First-principles data

TiNb2Ru3 (space group P-3m1) was studied in HSE12, where its electronic density of states near the Fermi level (within about 0.2 eV) equals 0.620 states/eV per atom.